First-principles data

Q: What does HSE06 hybrid DFT give for a substitutional nitrogen impurity (N_O) in amorphous InGaZnO<sub>4</sub> prepared by melt quenching at 270 K/ps (O site with Ga–O = 1.88 Å, In–O = 2.08, 2.36 Å and Zn–O = 2.28 Å before defect formation) (remark: a learned potential made the glass; not checked against measurements, and a related check on crystals missed; the RPA puts such levels lower in energy; one site in one model; includes a lasting rearrangement of the glass)?
A: The (-1/+1) level's depth below the conduction band minimum is 1.19 eV.